Simulation summary

When Re on Ga's site in beta-Ga2O3 (C2/m) (charge +1, spin 3/2, on the Ga site with 6 O at a mean 2.00 Å, about Cs symmetry, nucleus: Re with 6 O at 2.00 to 2.06 Å, part of the defect and with the most spin) is calculated with r2SCAN on HSE06 geometries (remark: transition-metal guests' couplings missed their lab check; the orbital term is left out, and may be large), the anisotropic ¹⁸⁷Re hyperfine constant b (A∥ = a + 2b) is 5.01 MHz.